Simulation summary

We ran r2SCAN+U on Rb2CrO3 (space group Cmcm) and found that its enthalpy of formation is -1.95 eV per atom.

We ran r2SCAN meta-GGA on orthorhombic NbTcTi (space group Pnma, #62) and found that its enthalpy of formation is -0.37 eV per atom.

We ran r2SCAN meta-GGA on trigonal As₆Sm₂Zn₅ (space group P3m1, #156) and found that its enthalpy of formation is -0.66 eV per atom.

We ran DFT (PBEsol) on rhombohedral NpO₁₂Sc₆ (space group R-3, #148) and found that its enthalpy of formation is -3.46 eV per atom.

We ran r2SCAN meta-GGA on Ba4PbBi3O12 (space group P2/m) and found that its enthalpy of formation is -1.97 eV per atom.

When cubic SbZr (space group Fm-3m, #225) is calculated with DFT (PBE), the enthalpy of formation is -0.56 eV per atom.

We ran r2SCAN meta-GGA on trigonal As₂CrMg (space group P-3m1, #164) and found that its enthalpy of formation is -0.48 eV per atom.

We ran r2SCAN+rVV10 on monoclinic B₃₇Na₃O₁₅Si₅ (space group Cm, #8) and found that its enthalpy of formation is -1.23 eV per atom.